First-principles data

- PbSnSe2 (space group P4/mmm, #123): r2SCAN+SOC (remark: doubtful: the cell and its end members may not have kept one structure) SnSe–PbSe mixing energy (Fm-3m endmembers as reference) 5.126 meV atom⁻¹